ZrTaPt₆ [P6₃/mmc] by r2SCAN, from the Fermi surface -> mean plasma frequency 2.54 eV
HoMn₂Ge₂ [I4/mmm] by r2SCAN, from the Fermi surface -> mean plasma frequency 1.74 eV
delta-AuSn [P6₃/mmc] by r2SCAN, from the Fermi surface -> mean plasma frequency 7.35 eV
Ti₅CuGa₃ [P6₃/mcm] by r2SCAN, from the Fermi surface -> mean plasma frequency 2.19 eV
TiWN2 [P4/mmm] by r2SCAN, from the Fermi surface -> mean plasma frequency 8.67 eV
Li₃InGe [R3m] by r2SCAN+rVV10, from the Fermi surface -> mean plasma frequency 2.92 eV
Sr₃Ag₁₁ [Immm] by r2SCAN, from the Fermi surface -> mean plasma frequency 4.84 eV
spinel Ni₃S₄ by r2SCAN, from the Fermi surface -> mean plasma frequency 2.89 eV